Computed values

[BEEF-vdW] Cr6WSi [No. 200]: formation energy per atom = 0.00 eV per atom
[GGA-PBEsol] RbNa3Ga4H4 [No. 6]: calculated Eg = 0.00 eV